Simulation summary

CdGa4P4Se (R3m), [0001] axis strained uniaxially by +0.5% by DFT-PBEsol => energy relative to the unstrained cell 0.238 meV/atom, uniaxial stress, positive in tension 0.714 GPa
Si5C3 (I-42m), [001] axis strained uniaxially by +3% by DFT-PBEsol => energy relative to the unstrained cell 7.712 meV/atom, uniaxial stress, positive in tension 6.929 GPa
HgGa4P4Se (R3m), +1.5% biaxial strain parallel to (0001) by r2SCAN+D3(BJ) => energy relative to the unstrained cell 5.089 meV/atom, mean in-plane stress, positive in tension 2.467 GPa
anatase TiO2 (I41/amd), [100]–[001] shear strain: +1.5% by DFT-PBEsol => energy relative to the unstrained cell 0.372 meV/atom, shear stress 0.702 GPa
Mg3ZnO4 (C2/m), -1.6% biaxial strain in the (010) plane by PET-OMat-S (machine-learned potential) => energy relative to the unstrained cell 5.454 meV/atom, mean in-plane stress, positive in tension -5.756 GPa
ordered Cd0.2Zn0.8Te (P3m1), -1% biaxial strain parallel to (0001) by r2SCAN+rVV10 => energy relative to the unstrained cell 1.852 meV/atom, mean in-plane stress, positive in tension -1.026 GPa
Ga3AlP2As2 (R3m), +2% biaxial strain parallel to (11-20) by DFT-PBEsol => energy relative to the unstrained cell 8.636 meV/atom, mean in-plane stress, positive in tension 3.157 GPa
Sr2CdSb2 (Cmc21), [001] axis strained uniaxially by -0.5% by PET-MAD-S 1.6 (machine-learned potential) => energy relative to the unstrained cell 0.071 meV/atom, uniaxial stress, positive in tension -0.132 GPa